Computed values

r2SCAN+rVV10 predicts that a surface O atom (bonded to 3 Zn, and to Zn of the adsorbate; level with the adsorbate-free surface's top heavy atom) beside the adsorbed product of the step ZnEt2 → ZnEt* + Et* on pristine (10-10)-oriented slab of wurtzite-phase ZnO (θ = 0.75 nm⁻²) (remark: the product may have lower forms) has a smallest bond length d(O–Zn) of 1.96 Å, a longest O–Zn bond of 2.10 Å and a bond length between surface O and adsorbate Zn of 1.85 Å.